Computed values

The (010) face of pyroxene CaZnGe2O6 (outermost layer 2 O, subsurface Ca, from the bulk band edges) was studied in HSE06, where its electron affinity equals 3.73 eV.
Within r2SCAN, a neutral Rh vacancy defect in zinc rhodium oxide spinel (rhodium-rich environment) is found to have a formation energy of 1.96 eV.
A randomly mixed alloy of BaNb0.75Mo0.25O3 (Pm-3m) was studied in r2SCAN+U, where its formation energy equals -3.11 eV per atom.
Ba at the Rb position in Cs2RbInP2 (Ibam) (growth conditions most conducive to defect formation) was studied in r2SCAN+rVV10 with HSE06 band edges, where its formation energy with Fermi level in mid gap equals 0.33 eV.
Within HSE06, the (110) face of Ti3Pt4Bi2Sb2 (I-42m) (outermost layer Pt, subsurface Ti2Bi2, from the bulk band edges) is found to have an ionization energy of 4.43 eV.
Within r2SCAN, a neutral Mn vacancy defect in NbMnGe (P-62m) (manganese-rich environment) is found to have a formation energy of 1.29 eV.
The (100) surface of Ta3O7F (Cmmm) (ending in 2 O over Ta3O3F, from the bulk band edges) was studied in r2SCAN, where its electron affinity equals 5.25 eV.
Within r2SCAN+rVV10 with HSE06 band edges, Mg vacancy in AgMg2AlTe4 (I-42m) (in the growth that favours it most) (remark: further charges may be stable) is found to have a formation energy with Fermi level at valence band top (charge +4) of 2.75 eV, a formation energy with Fermi level at valence band top (charge +3) of 2.17 eV, a formation energy with Fermi level at valence band top (charge +2) of 2.00 eV, a formation energy with Fermi level at valence band top (charge +1) of 2.06 eV, a formation energy with Fermi level at valence band top (charge -1) of 2.34 eV and a formation energy with Fermi level at valence band top (charge -2) of 3.50 eV.